Computed values

Task: estimate the the learned potential PET-MAD, at its own relaxed structure and not DFT's result for hexagonal Ca2Tc3Rh3B4 (space group P6/mmm).
Answer: equilibrium volume predicted by a machine-learned interatomic potential 13.28 Å3/atom, formation energy ΔEf with structures relaxed and evaluated by a machine-learned interatomic potential -0.387 eV atom⁻¹ and energy relative to competing phases from a machine-learning potential at its own optimized geometries 166 meV/atom

Q: What does r2SCAN meta-GGA give for orthorhombic YbMgGa (space group Pnma)?
A: The incompressibility is 48 GPa.

Task: estimate the HSE06 hybrid DFT result for rhombohedral Si2O3ClF (space group R3m).
Answer: computed smallest valence-to-conduction band separation at the same k-point 7.59 eV

Task: estimate the r2SCAN meta-GGA result for tetragonal KAg2CuO4 (space group P4/mmm).
Answer: mean atomic volume 15.6 Å3/atom

Q: What does r2SCAN meta-GGA give for trigonal GdCmO3 (space group P-3m1)?
A: The density is 10.28 g/cm3, the signed distance to the hull of all other phases (positive above) is 22 meV/atom and the E_coh per atom is 6.85 eV atom⁻¹.

Q: What does r2SCAN meta-GGA give for tetragonal TiTaCo4Al2 (space group P4/mmm)?
A: The maximum atomic magnetic moment μ_max is 1.02 Bohr magnetons, the spontaneous magnetization is 0.35 T, the absolute value of the spin polarization at EF is 100 % and the energy advantage of parallel spin alignment over the best alternative arrangement is 7.7 meV per magnetic atom.

Task: estimate the r2SCAN meta-GGA result for Ta2BC (space group Pmmn).
Answer: formation energy from the elements -0.78 eV atom⁻¹

Task: estimate the HSE06+D3 result for orthorhombic RbBi (space group P2_12_12_1).
Answer: computed smallest valence-to-conduction band separation at the same k-point 0.98 eV, density 5.95 g/cm3 and signed distance to the hull of all other phases (positive above) -20 meV/atom

Task: estimate the DFT (PBE) result for hexagonal MgIr3 (space group P6_3/mmc).
Answer: G 61 GPa and E 169 GPa

Q: What does r2SCAN meta-GGA give for trigonal Cu3Co2V2O10 (space group P-3m1)?
A: The mean atomic volume is 17.2 Å3/atom.

Task: estimate the r2SCAN+U result for Na3MnScO3F2 (space group P3m1).
Answer: stabilization energy of the most stable spin configuration found, collinear or not, relative to the trial's own configuration 14.9 meV per magnetic atom, non-collinear energy gain ΔE at fixed cell and atomic positions 19.3 meV per magnetic atom, angle between moments on the nearest non-collinearly aligned neighbours 120 °, stabilisation energy of non-collinear magnetic order with respect to the lowest-energy collinear order 14.9 meV per magnetic atom, noncoplanar energy gain ΔE vs. the lowest collinear or coplanar spin arrangement 0.0 meV per magnetic atom and energy of the FM state above the lowest magnetic order (collinear or noncollinear) 166 meV per magnetic atom

Q: What does r2SCAN meta-GGA give for beta-NaFeO2-type zinc germanium dinitride?
A: The energy release (−ΔE) on reactive uptake of O2 is 4.99 eV per molecule and the O2 uptake by weight in the first reaction step is 28.9 %.

Q: What does r2SCAN meta-GGA give for CsZr5As3 (space group Cmcm)?
A: The magnetization M is 0.02 μB/atom.

Q: What does r2SCAN meta-GGA give for UB (space group R-3m)?
A: The maximum atomic magnetic moment μ_max is 1.66 Bohr magnetons, the spontaneous magnetization is 0.00 T, the absolute value of the spin polarization at EF is 0.0 % and the energy advantage of parallel spin alignment over the best alternative arrangement is -6 meV per magnetic atom.

Task: estimate the r2SCAN meta-GGA result for ThRh2B2C (space group I4/mmm).
Answer: G 72 GPa and E 196 GPa

Q: What does DFT (PBE) give for monoclinic NaInSnS4 (space group P2/m)?
A: The formation energy from the elements is -0.69 eV atom⁻¹.